According to HSE06+D3(BJ), monoclinic C6H8N2O2 [P2_1/c] (at 1.5 GPa) (remark: without LO-TO splitting) has a highest optical phonon frequency at Γ of 3218 1/cm.
According to DFT-PBEsol, tetragonal copper(I) tetrathiophosphate (Cu3PS4) [I-42m] (remark: without LO-TO splitting) has a highest optical phonon frequency at Γ of 458 1/cm. Measurements on Cu3PS4 (Pmn21) find a highest zone-centre phonon of 539 cm⁻¹ (298 K, A' mode, IR and Raman).
At the PET-OMat-S (machine-learned potential) level, monoclinic Zn2MgCa3N2P2 [Pm] (remark: without LO-TO splitting) shows a highest optical phonon frequency at Γ of 584 1/cm.
According to SevenNet-l3i5 (machine-learned potential), tetragonal AlMg2LiSe4 [I-4] (remark: without LO-TO splitting) has a highest optical phonon frequency at Γ of 361 1/cm.
According to PET-OMAD-S (machine-learned potential), trigonal AlIn5N4As2 [P3m1] (remark: without LO-TO splitting) has a highest optical phonon frequency at Γ of 696 1/cm.
According to PET-OMat-S (machine-learned potential), orthorhombic Cu2Fe3Pt3 [Cmmm] (remark: without LO-TO splitting) has a highest optical phonon frequency at Γ of 232 1/cm.
At the PET-MAD-S 1.6 (machine-learned potential) level, monoclinic Tl5HF4 [C2/m] (remark: without LO-TO splitting) shows a highest optical phonon frequency at Γ of 413 1/cm.
According to PET-OMAD-S+D3(BJ) (machine-learned potential), monoclinic WPbBa2O6 [C2/m] (remark: without LO-TO splitting) has a highest optical phonon frequency at Γ of 776 1/cm.